DFT results

When tetragonal CGa2Ti6 in P4/mmm ([001] axis strained uniaxially by +2%) is calculated with r²SCAN (remark: without LO-TO splitting), the highest phonon wavenumber at q = 0 (without LO–TO splitting) is 718 cm^-1.

When tetragonal LiMoO4Rb in I-4 is calculated with EV93 (remark: doubtful), the mh* (harmonic average over directions) is 5.452 m₀.

When monoclinic GaO8V3 in Cm (uniaxially strained by -3.6% along [010], zero transverse strain) is calculated with HSE06, the max. atomic spin moment ms is 0.768 μ_B, the strain energy is 14.98 meV per atom and the longitudinal stress in uniaxial tension (+) or compression (−) is -12.03 GPa.

When trigonal PtSSe3Ti in P3m1 is calculated with PBEsol, the DOS within ~0.2 eV of EF is 0.240 states/eV per atom.

When cubic InPd3 in Pm-3m ([110] axis strained uniaxially by -0.8%) is calculated with WC, the min. optical phonon freq. at Γ (imag. as negative) is 121.7 cm^-1.

We ran HSE06+D3(BJ) on ZrTiSe3S3 in Pm and found that its me* is 0.36 m₀.

When cubic HfZn3 in Pm-3m is calculated with r²SCAN, the DOS within ~0.2 eV of EF is 0.572 states/eV per atom, the ⟨vF⟩ is 5.204 10⁵ m/s, the intraband plasma frequency ωp (isotropic average) is 5.489 eV and the direction-averaged ρλ is 9.807 10⁻¹⁶ Ω m².

We ran r²SCAN on Pd3Ag in I4/mmm and found that its a-axis length is 3.919 Å, its length of lattice vector c is 8.051 Å, its ρ_calc is 11.47 g/cm³ and its average nearest-neighbor distance ⟨dNN⟩ is 2.771 Å.